gas-phase protolysis Ti(N(CH3)2)3Cp + CH3OH → Ti(N(CH3)2)3(CH3O) + CpH | transition-state theory with Eckart tunneling on ωB97M-V//ωB97X-D3(BJ) (remark: this method missed its lab check on rates; part of the path wasn't followed, so the barrier may be higher) | log10 of the bimolecular rate constant in cm³/(molecule·s) at 100 °C (high-pressure limit) -24.1 | log10 of the bimolecular rate constant in cm³/(molecule·s) at 200 °C (high-pressure limit) -22.3 | log10 of the bimolecular rate constant in cm³/(molecule·s) at 300 °C (high-pressure limit) -21.0 | log10 of the bimolecular rate constant in cm³/(molecule·s) at 400 °C (high-pressure limit) -20.0
protolytic elimination of H2 from GeH(NH2)3 + NH3 to form Ge(NH2)4 in the gas phase | transition-state theory with Eckart tunneling on r²SCAN-D4//ωB97X-D3(BJ) (remark: the same calculation in ωB97M-V missed its lab check on rates) | log10 of the bimolecular rate constant in cm³/(molecule·s) at 100 °C (high-pressure limit) -33.9 | log10 of the bimolecular rate constant in cm³/(molecule·s) at 200 °C (high-pressure limit) -29.8 | log10 of the bimolecular rate constant in cm³/(molecule·s) at 300 °C (high-pressure limit) -27.1 | log10 of the bimolecular rate constant in cm³/(molecule·s) at 400 °C (high-pressure limit) -25.1
the gas-phase abstraction Ta(CH3)3Cl2 + Br → Ta(CH2)(CH3)2Cl2 + HBr | transition-state theory with Eckart tunneling on r²SCAN-D4//ωB97X-D3(BJ) (remark: not checked against measurements) | log10 of the bimolecular rate constant in cm³/(molecule·s) at 100 °C (high-pressure limit) -13.3 | log10 of the bimolecular rate constant in cm³/(molecule·s) at 200 °C (high-pressure limit) -12.8 | log10 of the bimolecular rate constant in cm³/(molecule·s) at 300 °C (high-pressure limit) -12.4 | log10 of the bimolecular rate constant in cm³/(molecule·s) at 400 °C (high-pressure limit) -12.2
gas-phase abstraction Rh(MeCp)(chd) + CH3 → Rh(cyclo[CH2CHCHCHCHCH])(MeCp) + CH4, chd: 1,3-cyclohexadiene | transition-state theory with Eckart tunneling on PBE0-D3(BJ)//ωB97X-D3(BJ) (remark: not checked against measurements) | log10 of the bimolecular rate constant in cm³/(molecule·s) at 100 °C (high-pressure limit) -15.0 | log10 of the bimolecular rate constant in cm³/(molecule·s) at 200 °C (high-pressure limit) -14.6 | log10 of the bimolecular rate constant in cm³/(molecule·s) at 300 °C (high-pressure limit) -14.4 | log10 of the bimolecular rate constant in cm³/(molecule·s) at 400 °C (high-pressure limit) -14.2
gas-phase abstraction pathway from W(CH3)6 + OH to W(CH2)(CH3)5 + H2O | transition-state theory with Eckart tunneling on PBE0-D3(BJ)//ωB97X-D3(BJ) (remark: not checked against measurements; overstated, as the saddle lies below the reactants) | log10 of the bimolecular rate constant in cm³/(molecule·s) at 100 °C (high-pressure limit) -10.5 | log10 of the bimolecular rate constant in cm³/(molecule·s) at 200 °C (high-pressure limit) -10.9 | log10 of the bimolecular rate constant in cm³/(molecule·s) at 300 °C (high-pressure limit) -11.2 | log10 of the bimolecular rate constant in cm³/(molecule·s) at 400 °C (high-pressure limit) -11.3
vapor-phase conversion of ReCl5 to Re(N(CH3)2)Cl4 by ligand exchange with SiH3N(CH3)2 (byproduct SiH3Cl) | transition-state theory with Eckart tunneling on ωB97M-V//ωB97X-D3(BJ) (remark: not checked against measurements; overstated, as the saddle lies below the reactants; strong spin-orbit coupling is left out) | log10 of the bimolecular rate constant in cm³/(molecule·s) at 100 °C (high-pressure limit) -15.1 | log10 of the bimolecular rate constant in cm³/(molecule·s) at 200 °C (high-pressure limit) -15.3 | log10 of the bimolecular rate constant in cm³/(molecule·s) at 300 °C (high-pressure limit) -15.4 | log10 of the bimolecular rate constant in cm³/(molecule·s) at 400 °C (high-pressure limit) -15.5
protolytic elimination of HCl from Ti(CH3)Cl3 + CH3OH to form Ti(CH3O)(CH3)Cl2 in the gas phase | transition-state theory with Eckart tunneling on CCSD(T)//ωB97X-D3(BJ) (remark: the same calculation in ωB97M-V missed its lab check on rates; its basis overbinds saddles with such heavy atoms, so the barrier is probably too low) | log10 of the bimolecular rate constant in cm³/(molecule·s) at 100 °C (high-pressure limit) -16.8 | log10 of the bimolecular rate constant in cm³/(molecule·s) at 200 °C (high-pressure limit) -16.2 | log10 of the bimolecular rate constant in cm³/(molecule·s) at 300 °C (high-pressure limit) -15.8 | log10 of the bimolecular rate constant in cm³/(molecule·s) at 400 °C (high-pressure limit) -15.5
WOF4 + BCl3 → WOClF3 + BCl2F (gas-phase ligand exchange) | transition-state theory with Eckart tunneling on PW6B95-D3(BJ)//ωB97X-D3(BJ) (remark: not checked against measurements) | log10 of the bimolecular rate constant in cm³/(molecule·s) at 100 °C (high-pressure limit) -17.1 | log10 of the bimolecular rate constant in cm³/(molecule·s) at 200 °C (high-pressure limit) -16.6 | log10 of the bimolecular rate constant in cm³/(molecule·s) at 300 °C (high-pressure limit) -16.2 | log10 of the bimolecular rate constant in cm³/(molecule·s) at 400 °C (high-pressure limit) -16.0
the gas-phase protolysis Pt(CH3O)Cl(CO)2 + CH3OH → Pt(CH3O)2(CO)2 + HCl | transition-state theory with Eckart tunneling on ωB97M-V//ωB97X-D3(BJ) (remark: this method missed its lab check on rates; a lower saddle may exist) | log10 of the bimolecular rate constant in cm³/(molecule·s) at 100 °C (high-pressure limit) -22.7 | log10 of the bimolecular rate constant in cm³/(molecule·s) at 200 °C (high-pressure limit) -20.9 | log10 of the bimolecular rate constant in cm³/(molecule·s) at 300 °C (high-pressure limit) -19.7 | log10 of the bimolecular rate constant in cm³/(molecule·s) at 400 °C (high-pressure limit) -19.0
MoO2F2 + SiCl4 → MoO2ClF + SiCl3F (gas-phase ligand exchange) | transition-state theory with Eckart tunneling on r²SCAN-D4//ωB97X-D3(BJ) (remark: not checked against measurements) | log10 of the bimolecular rate constant in cm³/(molecule·s) at 100 °C (high-pressure limit) -23.8 | log10 of the bimolecular rate constant in cm³/(molecule·s) at 200 °C (high-pressure limit) -21.9 | log10 of the bimolecular rate constant in cm³/(molecule·s) at 300 °C (high-pressure limit) -20.7 | log10 of the bimolecular rate constant in cm³/(molecule·s) at 400 °C (high-pressure limit) -19.8
formation of OsO3(OH)F from OsO4 and HF via gas-phase addition | transition-state theory with Eckart tunneling on PBE0-D3(BJ)//ωB97X-D3(BJ) (remark: not checked against measurements; may be far slower at low pressure) | log10 of the bimolecular rate constant in cm³/(molecule·s) at 100 °C (high-pressure limit) -24.5 | log10 of the bimolecular rate constant in cm³/(molecule·s) at 200 °C (high-pressure limit) -21.9 | log10 of the bimolecular rate constant in cm³/(molecule·s) at 300 °C (high-pressure limit) -20.3 | log10 of the bimolecular rate constant in cm³/(molecule·s) at 400 °C (high-pressure limit) -19.1
protolysis of Al(N(CH3)2)3 by N2H4 in the gas phase, giving Al(N(CH3)2)2(NH2NH) and HN(CH3)2 | transition-state theory with Eckart tunneling on PW6B95-D3(BJ)//ωB97X-D3(BJ) (remark: the same calculation in ωB97M-V missed its lab check on rates; a lower saddle may exist; overstated, as the saddle lies below the reactants) | log10 of the bimolecular rate constant in cm³/(molecule·s) at 100 °C (high-pressure limit) -12.0 | log10 of the bimolecular rate constant in cm³/(molecule·s) at 200 °C (high-pressure limit) -12.4 | log10 of the bimolecular rate constant in cm³/(molecule·s) at 300 °C (high-pressure limit) -12.7 | log10 of the bimolecular rate constant in cm³/(molecule·s) at 400 °C (high-pressure limit) -12.8
gas-phase abstraction Cu(hfac)(cod) + H → Cu(cyclo[CH2CH2CHCHCH2CHCHCH])(hfac) + H2, cod: 1,5-cyclooctadiene, hfac: hexafluoroacetylacetonate | transition-state theory with Eckart tunneling on PBE0-D3(BJ)//ωB97X-D3(BJ) (remark: not checked against measurements) | log10 of the bimolecular rate constant in cm³/(molecule·s) at 100 °C (high-pressure limit) -11.4 | log10 of the bimolecular rate constant in cm³/(molecule·s) at 200 °C (high-pressure limit) -11.2 | log10 of the bimolecular rate constant in cm³/(molecule·s) at 300 °C (high-pressure limit) -11.1 | log10 of the bimolecular rate constant in cm³/(molecule·s) at 400 °C (high-pressure limit) -11.0
protolytic elimination of CH3OH from Hf(CH3O)4 + HI to form Hf(CH3O)3I in the gas phase | transition-state theory with Eckart tunneling on PBE0-D3(BJ)//ωB97X-D3(BJ) (remark: the same calculation in ωB97M-V missed its lab check on rates; overstated, as the saddle lies below the reactants) | log10 of the bimolecular rate constant in cm³/(molecule·s) at 100 °C (high-pressure limit) -11.3 | log10 of the bimolecular rate constant in cm³/(molecule·s) at 200 °C (high-pressure limit) -11.7 | log10 of the bimolecular rate constant in cm³/(molecule·s) at 300 °C (high-pressure limit) -11.9 | log10 of the bimolecular rate constant in cm³/(molecule·s) at 400 °C (high-pressure limit) -12.1
gas-phase protolysis MgCp2 + HCl → MgCpCl + CpH | transition-state theory with Eckart tunneling on r²SCAN-D4//ωB97X-D3(BJ) (remark: the same calculation in ωB97M-V missed its lab check on rates; a lower saddle may exist) | log10 of the bimolecular rate constant in cm³/(molecule·s) at 100 °C (high-pressure limit) -14.4 | log10 of the bimolecular rate constant in cm³/(molecule·s) at 200 °C (high-pressure limit) -13.9 | log10 of the bimolecular rate constant in cm³/(molecule·s) at 300 °C (high-pressure limit) -13.6 | log10 of the bimolecular rate constant in cm³/(molecule·s) at 400 °C (high-pressure limit) -13.3
gas-phase abstraction reaction of O atoms with Sn(CH3)4 to give Sn(CH2)(CH3)3 and OH | transition-state theory with Eckart tunneling on PW6B95-D3(BJ)//ωB97X-D3(BJ) | log10 of the bimolecular rate constant in cm³/(molecule·s) at 100 °C (high-pressure limit) -12.1 | log10 of the bimolecular rate constant in cm³/(molecule·s) at 200 °C (high-pressure limit) -11.9 | log10 of the bimolecular rate constant in cm³/(molecule·s) at 300 °C (high-pressure limit) -11.8 | log10 of the bimolecular rate constant in cm³/(molecule·s) at 400 °C (high-pressure limit) -11.6
gas-phase protolysis Ni(dmap)2 + CH3OH → Ni(CH3O)(dmap) + Hdmap, Hdmap: 1-dimethylamino-2-propanol, dmap: 1-dimethylamino-2-propoxide | transition-state theory with Eckart tunneling on PBE0-D3(BJ)//ωB97X-D3(BJ) (ωB97X-V for some structures) (remark: the same calculation in ωB97M-V missed its lab check on rates; in ωB97M-V at 300 °C it's limited by the products' separation, so only an upper bound; needs a change of spin, so may be far slower; another path, which needs no crossing of spins, may set the rate; overstated, as the saddle lies below the reactants) | log10 k_HPL (triplet pathway, T = 100 °C, k in cm³/molecule/s) -16.0 | log10 k_HPL (triplet pathway, T = 200 °C, k in cm³/molecule/s) -13.8 | log10 k_HPL (triplet pathway, T = 300 °C, k in cm³/molecule/s) -12.4 | log10 k_HPL (triplet pathway, T = 400 °C, k in cm³/molecule/s) -11.5
gas-phase ligand exchange TaH3Cp2 + Al(CH3)3 → TaH2(CH3)Cp2 + AlH(CH3)2 | transition-state theory with Eckart tunneling on PW6B95-D3(BJ)//ωB97X-D3(BJ) (remark: not checked against measurements) | log10 of the bimolecular rate constant in cm³/(molecule·s) at 100 °C (high-pressure limit) -30.0 | log10 of the bimolecular rate constant in cm³/(molecule·s) at 200 °C (high-pressure limit) -27.0 | log10 of the bimolecular rate constant in cm³/(molecule·s) at 300 °C (high-pressure limit) -25.0 | log10 of the bimolecular rate constant in cm³/(molecule·s) at 400 °C (high-pressure limit) -23.5
vapor-phase conversion of MoF5 to Mo(N(CH3)2)F4 by protonolysis with HN(CH3)2 (byproduct HF) | transition-state theory with Eckart tunneling on ωB97M-V//ωB97X-D3(BJ) (remark: this method missed its lab check on rates; overstated, as the saddle lies below the reactants) | log10 of the bimolecular rate constant in cm³/(molecule·s) at 100 °C (high-pressure limit) -13.6 | log10 of the bimolecular rate constant in cm³/(molecule·s) at 200 °C (high-pressure limit) -13.9 | log10 of the bimolecular rate constant in cm³/(molecule·s) at 300 °C (high-pressure limit) -14.0 | log10 of the bimolecular rate constant in cm³/(molecule·s) at 400 °C (high-pressure limit) -14.1
vapour-phase abstraction Al(CH3CH(CH3)O)(CH3)2 + NH2 → Al(CH3CH(CH2)O)(CH3)2 + NH3 | transition-state theory with Eckart tunneling on PW6B95-D3(BJ)//ωB97X-D3(BJ) (remark: overstated, as the saddle lies below the reactants) | log10 of the bimolecular rate constant in cm³/(molecule·s) at 100 °C (high-pressure limit) -9.2 | log10 of the bimolecular rate constant in cm³/(molecule·s) at 200 °C (high-pressure limit) -9.3 | log10 of the bimolecular rate constant in cm³/(molecule·s) at 300 °C (high-pressure limit) -9.7 | log10 of the bimolecular rate constant in cm³/(molecule·s) at 400 °C (high-pressure limit) -10.3
Rh(CH2CHCH2)(CO)2 + N2O → RhO(CH2CHCH2)(CO)2 + N2 (O transfer, gas phase) | transition-state theory with Eckart tunneling on r²SCAN-D4//ωB97X-D3(BJ) (remark: the same calculation in ωB97M-V missed its lab check on rates; part of the path wasn't followed, so the barrier may be higher; a far lower saddle may exist) | log10 of the bimolecular rate constant in cm³/(molecule·s) at 100 °C (high-pressure limit) -36.5 | log10 of the bimolecular rate constant in cm³/(molecule·s) at 200 °C (high-pressure limit) -31.5 | log10 of the bimolecular rate constant in cm³/(molecule·s) at 300 °C (high-pressure limit) -28.2 | log10 of the bimolecular rate constant in cm³/(molecule·s) at 400 °C (high-pressure limit) -25.9
the gas-phase protolysis TaBr5 + PH3 → Ta(PH2)Br4 + HBr | transition-state theory with Eckart tunneling on PW6B95-D3(BJ)//ωB97X-D3(BJ) (remark: the same calculation in ωB97M-V missed its lab check on rates) | log10 of the bimolecular rate constant in cm³/(molecule·s) at 100 °C (high-pressure limit) -25.3 | log10 of the bimolecular rate constant in cm³/(molecule·s) at 200 °C (high-pressure limit) -22.8 | log10 of the bimolecular rate constant in cm³/(molecule·s) at 300 °C (high-pressure limit) -21.2 | log10 of the bimolecular rate constant in cm³/(molecule·s) at 400 °C (high-pressure limit) -20.0
protolytic elimination of HCl from CrO2Cl2 + N2H4 to form CrO2(NH2NH)Cl in the gas phase | transition-state theory with Eckart tunneling on PW6B95-D3(BJ)//ωB97X-D3(BJ) (remark: the same calculation in ωB97M-V missed its lab check on rates) | log10 of the bimolecular rate constant in cm³/(molecule·s) at 100 °C (high-pressure limit) -18.0 | log10 of the bimolecular rate constant in cm³/(molecule·s) at 200 °C (high-pressure limit) -17.4 | log10 of the bimolecular rate constant in cm³/(molecule·s) at 300 °C (high-pressure limit) -17.0 | log10 of the bimolecular rate constant in cm³/(molecule·s) at 400 °C (high-pressure limit) -16.6
NiCl2 + SiH2I2 → NiClI + SiH2ClI (gas-phase ligand exchange) | transition-state theory with Eckart tunneling on ωB97M-V//ωB97X-D3(BJ) (remark: not checked against measurements) | log10 of the bimolecular rate constant in cm³/(molecule·s) at 100 °C (high-pressure limit) -15.6 | log10 of the bimolecular rate constant in cm³/(molecule·s) at 200 °C (high-pressure limit) -15.3 | log10 of the bimolecular rate constant in cm³/(molecule·s) at 300 °C (high-pressure limit) -15.0 | log10 of the bimolecular rate constant in cm³/(molecule·s) at 400 °C (high-pressure limit) -14.9